DFT results

Formula, Space group, Functional, Remark, Result
C4H22Cl3O10Pr, P-1, r2SCAN+rVV10, 4f levels left out, E above hull 67 meV per atom; mass density 2.12 g/cm3
C8H12CdN10O2, Cc, r2SCAN+rVV10, -, E above hull 193 meV per atom; cohesion energy 4.55 eV/atom; mass density 1.97 g/cm3
TlPuO3(SeO3), P1, r2SCAN+U, -, E above hull 240 meV per atom; mass density 6.18 g/cm3
Cs2CoI4, Pnma, r2SCAN+U+rVV10, -, E above hull 0.0 meV per atom; mass density 4.39 g/cm3; formation energy with SOC -1.172 eV/atom